We ran GFN1-xTB (tight binding) on TaWMo₂S₈ [#25] and found that its near-Fermi-level density of states (DOS, window half-width ≈ 0.4 eV) is 0.370 states/eV per atom.
We ran PET-OMat-S (machine-learned potential) on In₂AlBP₄ [#8] and found that its arithmetic mean of the Voigt and Reuss shear moduli is 39.85 GPa, its E_Hill is 101.7 GPa, its νH is 0.276, its empirically estimated Vickers hardness is 6.018 GPa, its aggregate compressional wave velocity VP is 5.736 km s⁻¹ and its polycrystalline shear wave velocity is 3.191 km s⁻¹.